First-principles data

| Crystal | Space group | System | Theory | Remark | Result |
|---|---|---|---|---|---|
| hexagonal close-packed Rh | - | at 12 GPa | PBEsol | doubtful | average Fermi velocity 4.120 10⁵ m/s |
| MgY4Se7 | Cm | - | r2SCAN | - | wavenumber of the lowest-lying optical phonon at the Brillouin zone centre (negative if imaginary) 23.50 cm^-1; average high-frequency dielectric constant 7.175; polarization-averaged long-wavelength refractive index 2.679 |
| Zn2GeSiSb3P | P1 | on the lattice of Zn2GeSiSb3As | HSE06 | - | computed minimum direct band gap 0.924 eV |
| Ca2AsPS6 | R3 | - | rVV10 | - | formation enthalpy -1.06 eV/atom |
| Mn4Pd4Ge | I4/mmm | - | PBEsol+DMFT | not the ground state | largest local d moment surviving at long times in the paramagnet 3.787 Bohr magnetons; largest instantaneous d-shell moment m_inst 3.894 Bohr magnetons |
| NiCu2In4 | R-3m | +3% biaxial strain in the (0001) plane, other dimensions held | PET-MAD-S 1.6 (machine-learned potential) | - | E_strain 16.74 meV per atom; avg. in-plane stress (+ = tension) 4.308 GPa |
| Zr2Ni2Ga | Cmmm | - | HSE06 | - | near-Fermi-level density of states (DOS, window half-width ≈ 0.2 eV) 0.596 states/eV per atom |
| Ti3InC | Cmmm | on the lattice of Ti3InN | PBEsol | - | electron-phonon coupling strength λ 0.271; mean free path le of conduction electrons at 300 K 4.924 nm |
| NaCl-type YAs | - | - | PET-OMat-S (machine-learned potential) | - | frequency of the highest optical mode at Γ in the computed cell 189.4 cm^-1 |
| Mo2Ru3Ag2Rh | Amm2 | - | PBEsol | - | average volume per atom 14.5 Å³/atom |
| NbW3 | P4/mmm | - | PET-OMAD-S (machine-learned potential) | - | compression modulus 258 GPa |
| Ga2S2Te | Cc | +3% uniaxial strain along [100], other dimensions held | HSE06 | without LO-TO splitting | highest phonon wavenumber at q = 0 (without LO–TO splitting) 389 cm^-1 |
| AlBAs2 | R3m | -3% uniaxial strain along [1-100] | CHGNet 0.3.0 (machine-learned potential) | doubtful: it relaxed to a cell whose proportions differ from the given one's by over 8% | E_strain 3.314 meV per atom; axial stress under uniaxial loading (tensile positive) -1.744 GPa |
| TaPdGeSi | Pmn21 | - | r2SCAN | - | formation enthalpy -0.20 eV/atom |
| MgVI4 | P2/m | - | HSE06+D3(BJ) | - | computed bandgap 3.32 eV |
| CoPdSn2 | P-3m1 | - | PBEsol | - | wavenumber of the lowest-lying optical phonon at the Brillouin zone centre (negative if imaginary) 141.5 cm^-1; 300 K lattice-scattering resistivity in the basal plane 7.873 micro-ohm cm; ρph(300 K) along c 27.91 micro-ohm cm; electron-phonon coupling strength λ 0.324; mean free path le of conduction electrons at 300 K 9.448 nm |